Computed values

PBEsol gives rock-salt ZrC [Fm3̄m] (remark: without LO-TO splitting) a highest phonon wavenumber at q = 0 (without LO–TO splitting) of 442 cm⁻¹. Measurements on it find a zone-centre TO phonon of 13 THz (zone-centre optical mode, TO and LO not distinguished). MACE-MPA-0 (machine-learned potential) gives NiCoRuSi₆ [P3m1] (remark: without LO-TO splitting) a highest phonon wavenumber at q = 0 (without LO–TO splitting) of 358 cm⁻¹. SevenNet-0 (machine-learned potential) predicts that TaCdSe2 [P-6m2] (remark: without LO-TO splitting) has a highest phonon wavenumber at q = 0 (without LO–TO splitting) of 258 cm⁻¹. PET-MAD-S 1.6 (machine-learned potential) predicts that WMo₂S₉ [P3̄m1] (remark: without LO-TO splitting) has a highest phonon wavenumber at q = 0 (without LO–TO splitting) of 473 cm⁻¹.